DFT results

According to r2SCAN+D3(BJ)-ATM, calcium at the strontium position (site 2 of 2) in α-SrSiO3 (space group C2/c) (1 in 6) (remark: doubtful: it includes the strain energy of another functional's geometry) has a substitution energy of 0.2 eV. According to GGA-PBEsol, lanthanum at the zirconium position in ZrS (space group P4/nmm) (1 in 16) has a substitution energy of -0.4 eV. According to MACE-MPA-0 (machine-learned potential), antimony at the silicon position (site 2 of 2) in Pt4Ti4GeSi3 (space group I-42m) (1 in 6) has a substitution energy of 0.8 eV. According to MACE-MPA-0+D3(BJ) (machine-learned potential), magnesium at the sodium position (site 1 of 2) in RhInNa2O4 (space group P2/m) (1 in 8) has a substitution energy of -0.6 eV. At the DFT-LDA level, tellurium at the sulfur position in Hf2S (space group P63/mmc) (1 in 8) (remark: doubtful: it includes the strain energy of another functional's geometry) shows a substitution energy of 3.3 eV. According to GGA-PBEsol, nitrogen at the oxygen position (next to 4 Mg and 2 Ni) in NiMgO2 (space group Pmmm) (1 in 24) has a substitution energy of 4.4 eV. According to MACE-MPA-0 (machine-learned potential), calcium at the strontium position in ZnSrSb2 (space group P4/nmm) (1 in 8) has a substitution energy of 0.2 eV. According to HSE, cobalt at the iron position in GaFe4Sc (space group F-43m) (1 in 16) (remark: doubtful: it includes the strain energy of another functional's geometry) has a substitution energy of -0.5 eV. According to rVV10, iron at the germanium position in orthorhombic GeSe (1 in 16) (remark: doubtful: two programs disagree under rVV10) has a substitution energy of 1.3 eV. At the GGA-PBEsol level, carbon at the nitrogen position (next to 3 Nb and 3 Zr) in Nb3TaZr2N6 (space group Pm) (1 in 12) (remark: doubtful: it relaxed to a cell whose proportions differ from the given one's by over 8%) shows a substitution energy of 1.7 eV. According to BEEF-vdW, magnesium at the titanium position (site 1 of 3) in Cu3CoTi4 (space group P4mm) (1 in 16) (remark: doubtful: it includes the strain energy of another functional's geometry) has a substitution energy of 1.2 eV. According to PET-OMat-S (machine-learned potential), phosphorus at the sulfur position (site 1 of 3) in W3NbS3Se5 (space group P3m1) (1 in 9) (remark: doubtful: it includes the strain energy of another functional's geometry) has a substitution energy of 1.3 eV. According to HSE, Bi substituting for Si in Ba3SiO5 (space group P-43m) (1 in 4) has a substitution energy of 8.4 eV. At the r2SCAN+rVV10 level, sulfur at the oxygen position (next to 1 P) in H2MnPO5 (space group C2/c) (1 in 20) (remark: not the ground state; doubtful: it includes the strain energy of another functional's geometry) shows a substitution energy of 3.3 eV. At the r2SCAN+D3(BJ)-ATM level, Ge substituting for Al in Ga2AlAsSb2 (space group Cm) (1 in 6) (remark: doubtful) shows a substitution energy of 1.3 eV. According to PET-OMat-S (machine-learned potential), gallium at the silicon position (5-fold site) in IrYSi3 (space group I4mm) (1 in 15) has a substitution energy of 0.3 eV.